Simulation summary

Task: estimate the PBEsol result for germanium (Ge) (space group Fd-3m) (in shear on (110) along [1-10], other stresses relaxed) (remark: not checked against measurements).
Answer: engineering shear strain at peak shear stress 28 %